First-principles data

compound & space group & method & mass density [g cm⁻³] & energy relative to the most stable decomposition products [meV atom⁻¹] & atomisation energy per atom [eV atom⁻¹] \\
\hline
Hg$_2$BeTe$_3$ & Cmc2$_1$ & r2SCAN+rVV10 & 7.34 & 13 & 2.38 \\